Simulation summary

## Na2AcLaSe4 (P2/m)
r²SCAN results
remark: doubtful
electron effective mass: 0.59 m0

## Ca2AgO6I (R3)
GGA-PBEsol results
electron effective mass: 0.49 m0

## LiKSO4 (I-4)
r²SCAN results
electron effective mass: 0.62 m0

## CsAuICl (Cm)
GGA-PBEsol results
electron effective mass: 0.64 m0

## Li2AgSO4F (P-42m)
BLYP results
electron effective mass: 0.50 m0

## Rb2Na2MgZn3P4 (Fmm2)
r2SCAN+D4 results
electron effective mass: 0.17 m0

## BaCa5Si2O2 (Imm2)
HLE16 results
electron effective mass: 0.29 m0

## Mg3Sb2O8 (R-3m)
GGA-PBEsol results
electron effective mass: 0.28 m0

## Sr2Ca2Mg2P2BiSb (Cm)
HSE results
electron effective mass: 0.32 m0

## Bi2OSe2 (Cmc21)
PBEsol+D3(BJ) results
electron effective mass: 0.28 m0

## In3Ga2AlN6 (P3m1)
DFT-LDA results
electron effective mass: 0.08 m0

## H5NCl2 (Imm2)
DFT-LDA results
electron effective mass: 0.42 m0

## BeHgS2 (P-4m2)
DFT-LDA results
electron effective mass: 0.16 m0

## Tl2PtIBr5 (I4mm)
SCAN+rVV10 results
remark: doubtful
electron effective mass: 0.38 m0

## K2AsF5 (I4mm)
GGA-PBEsol results
electron effective mass: 1.25 m0

## defect zinc-blende Si3P4
r²SCAN results
electron effective mass: 0.38 m0

## Ba2CaF6 (Immm)
r²SCAN results
electron effective mass: 0.53 m0

## Ba3Sc2Cu2O5Te2 (I4/mmm)
GGA-PBEsol results
electron effective mass: 0.34 m0

## Tl2LiIrCl6 (I4/m)
HSE results
remark: doubtful
electron effective mass: 0.76 m0

## LiAgO2 (C2/c)
r2SCAN+D4 results
electron effective mass: 1.05 m0

## Hg5S4Se (I-4)
HLE17 results
remark: doubtful: the gap is so narrow that the bands may be inverted
electron effective mass: 0.03 m0

## Ag2CdHfS2Te2 (Fmm2)
r²SCAN results
remark: doubtful
electron effective mass: 0.72 m0

## CsRbMgSe2 (I-4m2)
optB88-vdW results
electron effective mass: 0.23 m0

## CuCd2GaS4 (I-4)
GGA-PBEsol results
electron effective mass: 0.10 m0